Computed values

Task: estimate the DFT (r2SCAN) result for InSnTe₂ (space group R3̄m, #166).
Answer: shear modulus of elasticity 16 GPa and Young's modulus 43 GPa

Q: What does r2SCAN+rVV10 give for LaRuSb₂ (space group P4/nmm, #129)?
A: The shear modulus of elasticity is 48 GPa and the Young's modulus is 120 GPa.

Task: estimate the DFT (r2SCAN) result for Au2InGa (space group P21/m).
Answer: shear modulus of elasticity 15 GPa and Young's modulus 42 GPa

Q: What does r2SCAN+rVV10 give for ScNb₃(PO₄)₆ (space group R3, #146)?
A: The shear modulus of elasticity is 36 GPa and the Young's modulus is 90 GPa.

Task: estimate the DFT (r2SCAN) result for Ca₂MoO₅ (space group C2, #5).
Answer: shear modulus of elasticity 31 GPa and Young's modulus 82 GPa

Task: estimate the r2SCAN+rVV10 result for MgBe₂Se₃ (space group Cc, #9).
Answer: shear modulus of elasticity 35 GPa and Young's modulus 91 GPa

Task: estimate the r2SCAN+rVV10 result for AlTe (space group P-3m1).
Answer: shear modulus of elasticity 15 GPa and Young's modulus 37 GPa

Q: What does r2SCAN+rVV10 give for Ca2LaIr (space group Cmcm)?
A: The shear modulus of elasticity is 18 GPa and the Young's modulus is 45 GPa.

Q: What does r2SCAN+rVV10 give for Sr₂PtGe (space group P2₁/m, #11)?
A: The shear modulus of elasticity is 18 GPa and the Young's modulus is 49 GPa.

Task: estimate the r2SCAN+rVV10 result for InSb₂Se₃ (space group P3̄m1, #164).
Answer: shear modulus of elasticity 11 GPa and Young's modulus 31 GPa

Q: What does r2SCAN+rVV10 give for RbSnTe3 (space group P-1)?
A: The shear modulus of elasticity is 6 GPa and the Young's modulus is 16 GPa.

Task: estimate the r2SCAN+rVV10 result for luzonite-type InGa₃As₄.
Answer: shear modulus of elasticity 41 GPa and Young's modulus 103 GPa

Q: What does DFT (r2SCAN) give for Lu2In (space group P63/mmc)?
A: The shear modulus of elasticity is 36 GPa and the Young's modulus is 91 GPa.

Task: estimate the r2SCAN+rVV10 result for YCBr (space group C2/m).
Answer: shear modulus of elasticity 18 GPa and Young's modulus 47 GPa

Task: estimate the DFT (r2SCAN) result for Y₃Zr₅N₈ (space group R3̄m, #166).
Answer: shear modulus of elasticity 162 GPa and Young's modulus 392 GPa

Task: estimate the DFT (r2SCAN) result for Cs₄Ca₃F₁₀ (space group I4/mmm, #139).
Answer: shear modulus of elasticity 22 GPa and Young's modulus 57 GPa